{"formula": "orthorhombic Co₂Li₄Na₂O₅", "sg": "#31", "xc": "r2SCAN+U", "site magnetic moment (max.) [μB]": 2.44, "J_s [T]": 0.00, "FM stabilisation energy against the most favourable competing order [meV per magnetic atom]": -32}
{"formula": "orthorhombic CoTiB", "sg": "#62", "xc": "the RPA on formation and cohesion (on r2SCAN's orbitals)", "remark": "from hcp Ti and ferromagnetic hcp Co", "RPA-calculated E_form [eV atom⁻¹]": -0.62}
{"formula": "orthorhombic Ti₆ThN₂", "sg": "#18", "case": "spin-unpolarized", "xc": "r2SCAN meta-GGA", "volume per atom [A^3/atom]": 15.6}
{"formula": "monoclinic Rh₅V₃Ba", "sg": "#12", "xc": "r2SCAN meta-GGA", "mass density [g/cm³]": 7.99, "formation energy ΔE_cp relative to the most competing phases [meV per atom]": 65, "cohesive energy [eV atom⁻¹]": 5.14, "electronic DOS g(E_F) [per eV per atom]": 0.63}